Simulation summary

compound; space group; functional; formation energy from the elements [eV atom⁻¹]
BaNi2P2Sr; #164; r2SCAN; -0.90
ScBe4P4; P-3m1; r2SCAN; -0.58
Ag3ClK2; #150; vdW-DF3-opt2; -0.63
Li2BeH4; I-4; r2SCAN; -0.29
SbSe2Tl; #166; r2SCAN; -0.39
AsO6SbZn; #149; HSE06; -1.33
GeKSb; #186; r2SCAN+rVV10; -0.33
BaBeLa2O5; #140; r2SCAN; -3.33